Computed values

| compound | space group | case | method | remark | formation energy [eV/atom] |
|---|---|---|---|---|---|
| NbW₃S₂Se₆ | No. 156 | - | PBE+D3(BJ) | - | -0.72 |
| Sc₂HgNaTe₄ | No. 123 | - | DFT (PBE) | - | -0.80 |
| NbTaPdTe₆ | - | sheet | SevenNet-l3i5 (machine-learned potential) | - | -0.41 |
| ScCuCl₄ | No. 10 | - | optB88-vdW | doubtful: it includes the strain energy of another functional's geometry | -1.74 |
| ZrTiSi2 | P21/m | - | DFT (PBEsol) | - | -0.91 |
| Ga₂YSc₂N₅ | No. 160 | - | DFT (r2SCAN) | - | -1.29 |
| Al₂B₂N₃P | No. 25 | - | DFT-LDA | doubtful: it includes the strain energy of another functional's geometry | -0.63 |
| MoTa₄N₄Cl₄ | No. 156 | - | DFT (PBE) | doubtful: it includes the strain energy of another functional's geometry | -0.45 |